Computed values

| Crystal | Symmetry | System | Functional | Remark | Result |
|---|---|---|---|---|---|
| ZrGe | Cmcm, orthorhombic | (010) facet, d_slab = 5.0 Å | r2SCAN | - | avg. NN distance rNN 2.721 Å; geometric slab thickness excluding atomic radii 2.406 Å; minimum interatomic distance 2.721 Å |
| Sr3Mg2Al4 | C2/m | (010) surface, 7.2 Å film | vdW-DF3-opt1 | - | calculated band gap Eg 0.00 eV |
| Al2Cu2Pd2TiZr | P-4m2, tetragonal | W_Ti, sublattice concentration 1/4 | PBEsol | - | density of states within about 0.4 eV of the Fermi energy 0.369 states/eV per atom |
| Pt2YLa | Amm2, orthorhombic | (010) facet, d_slab = 11.5 Å | r2SCAN | - | workfunction 3.18 eV |
| AlMn | Pm-3m, cubic | Be_Al, sublattice concentration 1/16 | r2SCAN | - | ΔE_sub 0.59 eV |
| AlIn3As2Sb2 | P1, triclinic | neutral V_Sb (next to 1 Al and 3 In), supercell of 32 atoms | r2SCAN | - | average outward relaxation of the first-neighbor shell around the defect -0.191 Å; maximum change in position of a host atom 0.674 Å |
| ScZr4In5 | P4/mmm | (101) surface, 9.3 Å film | PBEsol | - | density of states within about 0.2 eV of the Fermi energy 0.913 states/eV per atom |
| RuPbTeO6 | P312, trigonal | (11-20) facet, d_slab = 7.9 Å | PBEsol | doubtful: the gap is so narrow that the bands may be crossed or inverted | calculated band gap Eg 0.10 eV |